According to r2SCAN, an O atom (bonded to 2 In and 2 Ga at 2.00 to 2.36 Å) in amorphous In-Ga oxide (In:Ga = 1:1) (defect-free, quenched sample 6) (remark: such values missed their lab check; a learned potential made the glass) has a C_Q (e²qQ/h) of ¹⁷O of -3.43 MHz and a quadrupolar asymmetry of 0.87.

According to HSE06, the v_Ge–P_Ge center in zinc-blende SiGe (ordered alloy, total magnetic moment 1 μB for q = 0 and 0 μB for q = -1) (remark: the same atoms are lower as another defect; it has rearranged away from the named sites; one vibration describes it poorly; such values missed their lab check) has a Huang–Rhys factor S for relaxation in charge state 0 from the geometry of charge state -1 of 23, a 1D effective phonon energy ħΩ, charge 0, 0/-1 CCD of 12 meV, a Huang–Rhys factor S for relaxation in charge state -1 from the geometry of charge state 0 of 18, a 1D effective phonon energy ħΩ, charge -1, 0/-1 CCD of 12 meV and a PL band width W(0 K) for electron capture by the 0 state of 0.05 eV.

At the PBEsol level, the band of the antisymmetric Si-N stretch of N bonded to Hf and three Si (the lower in wavenumber of 2 such; one mode per cell) at the reacting site after the step N-H* + HfCl4 → N-HfCl3* + HCl on amorphous Si3N4 with 4.3 NH2/nm² and 4.3 NH/nm² (in-plane cell area of 1.2 nm²) (remark: not checked against measurements; one small patch, and a learned potential made the glass; the product may have lower forms; rough, from few k-points) shows an infrared band strength per cell, summed over the two in-plane axes of 760 km/mol.

According to PBEsol, trinickel aluminide (Pm-3m) (Cu3Au-type (L1_2), tensile loading in the [110] direction, zero transverse and shear stresses) has a total magnetisation of a 4-atom cell strained 0% in tension of 0.72 Bohr magnetons, a total magnetisation of a 4-atom cell strained 1% in tension of 0.72 Bohr magnetons, a total magnetisation of a 4-atom cell strained 2.5% in tension of 0.71 Bohr magnetons, a total magnetisation of a 4-atom cell strained 5% in tension of 0.62 Bohr magnetons, a total magnetisation of a 4-atom cell strained 6.2% in tension of 0.54 Bohr magnetons and a total magnetisation of a 4-atom cell strained 7.5% in tension of 0.39 Bohr magnetons.

According to DD-r2SCAN, the v_O–In_Zn center in zinc oxide (net spin moment: 0 μB for charge +3, 1 μB for charge +2, metastable defect configuration for charge +3) (remark: one charge is never the lowest (negative U); the pair isn't bound at some charges) has a triple donor level (3+/2+) above Ev of 0.89 eV and a triple donor level (3+/2+) below Ec of 2.46 eV.

According to r2SCAN-D4/SMD//B3LYP-D4, the Si etch reaction in which HF2⁻(aq) accompanied by NH4⁺(aq) cleaves the Si-Si bond of the model cluster SiH(OH)2-SiH3 (associative reaction path, 1 M etchant as a preformed complex, 3 added explicit waters) (remark: this method missed its lab check) has a complexation free energy at 25 °C (reactant complex minus separated reactants) of 5.6 kJ/mol, a ΔG of TS1 for Si-F bond formation at 25 °C with respect to the separate reactants of 43.1 kJ/mol, a Gibbs free energy of the first intermediate (adduct) relative to the separated reactants at 25 °C of 29.1 kJ/mol, a ΔG_TS2 (Si-Si breaking, T = 25 °C, relative to the free reactants) of 55.5 kJ/mol, a Gibbs free energy of the second intermediate (bond cleaved, new group on the central atom) relative to the separated reactants at 25 °C of 33.4 kJ/mol and a Gibbs free energy of the product complex relative to the separated reactants at 25 °C of -116.2 kJ/mol.

According to HSE06, Mg on Se's site in free-standing monolayer 2H-WSe2 (remark: such sites, shapes and spins missed their lab check) has a net spin polarization N_↑ − N_↓ in the +1 charge state of 1 Bohr magnetons, a Mg–W bond length to the nearest neighbor (q = +1) of 2.79 Å, an atomic charge of Mg by Bader partitioning, total charge +1 of 1.51 e, a net spin polarization N_↑ − N_↓ in the 0 charge state of 2 Bohr magnetons, a Mg–W bond length to the nearest neighbor (q = 0) of 2.79 Å and an atomic charge of Mg by Bader partitioning, total charge 0 of 1.47 e.

At the rev-vdW-DF2 level, one Mn adatom on monolayer MoS2 stretched biaxially by 1.5% (remark: the same calculation in r2SCAN+rVV10 missed its lab check on metal adatoms; functionals disagree on its spin) shows a ΔE_ads from the free atom (negative = exothermic) of -1.297 eV.